Computed values

With HSE06 hybrid DFT, we obtain for Al on Si's site next to C on Si's site in α-quartz SiO2 (space group P3221) (charge +1, spin 1, about C1 symmetry, nucleus: Si with 4 O at 1.59 to 1.68 Å, 4.41 Å from the atom with the most spin) a net spin on the atom (in its Voronoi cell) of -0.011 electrons, a net s spin on the atom (in its PAW sphere) of -0.003 electrons, a net p spin on the atom (in its PAW sphere) of -0.009 electrons and a net d spin on the atom (in its PAW sphere) of -0.002 electrons.
Calculations on H in an interstitial position adjacent to an As vacancy in GaAs (gallium arsenide) (charge +1, spin 1/2, about Cs symmetry, nucleus: Ga with 4 As at 2.45 to 2.47 Å, 4.09 Å from the atom with the most spin, mean of 2 alike) with HSE06 hybrid DFT (remark: this charge is never the stable one) yield a net spin on the atom (in its Voronoi cell) of 0.020 electrons, a net s spin on the atom (in its PAW sphere) of 0.006 electrons, a net p spin on the atom (in its PAW sphere) of 0.009 electrons and a net d spin on the atom (in its PAW sphere) of 0.002 electrons.
Calculations on a native Hf interstitial in m-hafnia (charge -1, spin 1/2, about C1 symmetry, nucleus: Hf with 7 O at 2.04 to 2.25 Å, 5.16 Å from the atom with the most spin) with DD-PBE0 on HSE06 geometries yield a net spin on the atom (in its Voronoi cell) of 0.010 electrons.
With HSE06 hybrid DFT, we obtain for H in an interstitial position adjacent to substitutional Sn in Si (silicon) (charge 0, spin 1/2, about C3v symmetry, nucleus: Si with 1 H at 1.56 Å, 3 Si at 2.34 to 2.35 Å and 1 Sn at 2.83 Å, 2.83 Å from the atom with the most spin) (remark: this charge is never the stable one; sensitive to the k-mesh) a net spin on the atom (in its Voronoi cell) of 0.072 electrons, a net s spin on the atom (in its PAW sphere) of -0.001 electrons, a net p spin on the atom (in its PAW sphere) of -0.009 electrons and a net d spin on the atom (in its PAW sphere) of 0.022 electrons.